HSE06 ΔSCF on r2SCAN+rVV10 geometries gives a surface Si atom (bonded to 3 Si, and to O of the adsorbate; 0.6 Å below the adsorbate-free surface's top heavy atom) beside reacted N2O (split into N2 (with no bond to the surface) and O (on Si)) on hydrogen-terminated silicon (111) with one hydrogen atom on each outermost silicon atom (θ = 0.87 nm⁻²) (remark: other products may be lower) a Si 2p3/2 BE (vs. E_vac of the adsorbate-free surface, one-point calibration to experiment) of 104.79 eV and a XPS chemical shift of Si 2p3/2 from the substrate component of 0.73 eV. PBEsol ΔSCF on r2SCAN+rVV10 geometries predicts that a Si atom (in C4H12NOSi; bonded to H, O and N, and to O of the surface) of the adsorbed product of the step O-SiH2(NEt2)* + N2O → O-SiH(NEt2)(OH)* + N2 (earlier: SiH2(NEt2)2 binds at O-H and loses NEt2 as HNEt2) on hydroxylated α-cristobalite SiO2(101) (single silanols, 4.9 OH/nm²) (θ = 0.61 nm⁻²) (remark: its lab check passed, but had no case like this; the product may have lower forms) has a Si 2p3/2 BE (vs. E_vac of the adsorbate-free surface, one-point calibration to experiment) of 107.42 eV and a XPS chemical shift of Si 2p3/2 from the substrate component of -0.98 eV.